DFT results

Cs<sub>2</sub>Tl<sub>7</sub>F<sub>9</sub> [P3] by DFT (r2SCAN) -> density 7.24 g/cm³, energy above competing phases 40 meV/atom, cohesive energy 3.39 eV/atom